Simulation summary

compound  symmetry  case  functional  remark  result
diamond cubic Si  Fd-3m, #227  (V_Si–Sb_Si) defect complex, total magnetic moment 1 μB for q = 0 and 0 μB for q = -1, metastable configuration at q = 0  HISS  the spin is unsure; may be a broken-symmetry spin state; it has rearranged away from the named sites; a lower electronic state was found; such values missed their lab check  Franck-Condon photoionization energy for electron release from charge -1 0.70 eV; photon energy of vertical emission on hole capture at charge -1, if radiative 0.72 eV
surface of dried amorphous SiO₂, with exposed Si atoms under strain and 1.4 free OH per square nanometre  -  C atom (bonded to 3 H and N; one of 6 alike) of intact adsorbed HfCp(NMe2)3, surface coverage 0.69 nm⁻²  PBEsol ΔSCF on r2SCAN+rVV10 geometries  not checked against measurements; one small patch, and a learned potential made the glass; the surface is metastable, as it has a lower form; partly dissociated, with a bond stretched by over 18%  carbon 1s binding energy relative to that of C bonded to 3 H and one N in cyclopentadienyl tris(dimethylamino)hafnium vapour 0.79 eV
free-standing Hf₀.₅Zr₀.₅O₂ slab (parent phase: non-polar orthorhombic Pbcn, orientation: (100), cation layers: 6)  -  layered order with alternate Hf and Zr planes, 4.9 × 5.7 × 5.2 Å reference cell for indices, +1.5% biaxial lattice strain, no surface passivation  HSE06 on r2SCAN+rVV10 geometries  not checked against measurements; the k-mesh can miss a band edge  electron affinity (EA) based on the bulk conduction band edge, averaged over the top and bottom surfaces 2.68 eV
Y-doped rocksalt Ga₀.₇₅Sc₀.₂₅N with 8.33% of the cation sites substituted  -  fully relaxed Ga₃₂Sc₁₂Y₄N₄₈ supercell, one special quasi-random structure  HSE06 on r2SCAN+rVV10 geometries  the same calculation in r2SCAN+rVV10 missed its lab check  energy difference from the wurtzite phase, E − E_wurtzite 451.9 meV per formula unit